First-principles data

We ran DFT-PBEsol on NiSc (space group Pm-3m) (+3% biaxial strain in the (001) plane, other dimensions held) and found that its mean magnitude of the group velocity on the Fermi surface is 5.895 10⁵ m/s, its energy difference ΔE with respect to the unstrained lattice is 21.09 meV per atom and its average in-plane stress (σxx + σyy)/2 (tensile > 0) is 7.103 GPa. We ran DFT (LDA) on HfN (space group P63/mmc) (remark: doubtful) and found that its mean magnitude of the group velocity on the Fermi surface is 5.269 10⁵ m/s. We ran DFT-PBEsol on TlGaBi2 (space group P4/mmm) (+0.8% uniaxial strain along [100]) (remark: doubtful) and found that its mean magnitude of the group velocity on the Fermi surface is 6.328 10⁵ m/s. When CuAl3 (space group P4/mmm) is calculated with WC (remark: doubtful), the mean magnitude of the group velocity on the Fermi surface is 10.28 10⁵ m/s. We ran DFT-r2SCAN on SrGaSi2 (space group P4/mmm) (at 0.5 GPa) (remark: doubtful) and found that its mean magnitude of the group velocity on the Fermi surface is 6.675 10⁵ m/s. When simple cubic Ge is calculated with DFT-PBEsol (remark: doubtful), the mean magnitude of the group velocity on the Fermi surface is 14.26 10⁵ m/s. When Ag2CuSn (space group P3m1) (under 10 GPa pressure) is calculated with DFT-r2SCAN (remark: doubtful), the mean magnitude of the group velocity on the Fermi surface is 10.48 10⁵ m/s. We ran DFT-PBE on GdYO2 (space group R3m) and found that its mean magnitude of the group velocity on the Fermi surface is 1.627 10⁵ m/s and its maximum site-projected spin moment is 6.896 μB. We ran DFT-PBEsol on LiCu2 (space group P6/mmm) (remark: doubtful) and found that its mean magnitude of the group velocity on the Fermi surface is 9.105 10⁵ m/s. When PdCu2 (space group P-3m1) is calculated with DFT-PBEsol, the mean magnitude of the group velocity on the Fermi surface is 7.224 10⁵ m/s, the isotropically averaged Drude plasma energy is 6.996 eV, the bare in-plane plasma frequency ωp,ab is 7.259 eV, the c-axis unscreened plasma energy is 6.437 eV, the bulk resistivity × MFP, directional mean is 7.901 10⁻¹⁶ Ω m² and the (ρλ)_ab is 7.018 10⁻¹⁶ Ω m². We ran DFT (LDA) on In (space group I4/mmm) (remark: doubtful) and found that its mean magnitude of the group velocity on the Fermi surface is 14.62 10⁵ m/s. When TiSe2 (space group P-3m1) (lattice parameters set to SnSe2 values) is calculated with r2SCAN+rVV10, the mean magnitude of the group velocity on the Fermi surface is 1.997 10⁵ m/s. We ran rev-vdW-DF2 on LiIn2Sn (space group Fm-3m) (remark: doubtful) and found that its mean magnitude of the group velocity on the Fermi surface is 6.473 10⁵ m/s. We ran PW91 on Pt2SbAs (space group P-6m2) and found that its mean magnitude of the group velocity on the Fermi surface is 6.906 10⁵ m/s. We ran DFT (LDA) on NbVP2 (space group Imm2) and found that its mean magnitude of the group velocity on the Fermi surface is 2.471 10⁵ m/s. When HgPbBi2 (space group P3m1) is calculated with DFT-PBE (remark: doubtful), the mean magnitude of the group velocity on the Fermi surface is 4.259 10⁵ m/s.